Computed values

vdW-DF-C09 gives the (110) facet of HfIrPdSc (space group F-43m, cubic) (film 6.9 angstroms in thickness) a density of states N(E) averaged over approximately E_F ± 0.2 eV of 0.715 states/eV per atom. PET-OMAD-S (machine-learned potential) predicts that Sn4GeTe5 (space group I4) has an atomic volume of 30.0 Å³/atom. DFT-r2SCAN gives a Hf dopant on a Bi site (Hf_Bi) in eulytine (bismuth orthosilicate) (1 of 8 replaced) a unit cell dimension a of 10.29 Å, an average of the 3 shortest interatomic distances from the doping site of 2.063 Å and a relative change in volume per atom of -0.693 %. DFT-r2SCAN predicts that the (110) surface of Ga2I3 (space group P21/c) (10.2 Å film) (remark: doubtful: a missing or small moment may come from starting with too little spin, or none) has a work function of 5.05 eV. DFT-HSE06 gives a neutral H interstitial in Ti2TaAl9 (space group Fmmm) (36-atom cell, from the pure elements) (remark: doubtful: it includes the strain energy of another functional's geometry) a formation energy E_f of 0.16 eV. DFT-r2SCAN gives MoRh8Ta (space group Cmmm, orthorhombic) an average distance from Ta to its 12 nearest neighbors of 2.732 Å. DFT-PBEsol gives Se2Te (space group R-3m, rhombohedral) (remark: doubtful: the gap is so narrow that the bands may be crossed or inverted) a computed minimum direct band gap of 0.148 eV. DFT-HSE06 gives a neutral Pt antisite on the Ge site (Pt_Ge) (site 1 of 2) in platinum digermanide (space group P-1, triclinic) (cell size N_atoms = 36) a density of states N(E) averaged over approximately E_F ± 0.4 eV of 0.325 states/eV per atom.